Computed values

## monoclinic GaKSiS₄ (C2)
SevenNet-l3i5 (machine-learned potential) results
formation energy from the elements: -0.85 eV atom⁻¹

## monoclinic Ni₃Co₃FeMn (C2/m)
PBEsol results
formation energy from the elements: -0.01 eV atom⁻¹